Computed values

Within r2SCAN+rVV10, Na$_4$AgAt$_5$ (R$\bar{3}$m) is found to have a formation energy from the elements of -1.02 eV/atom.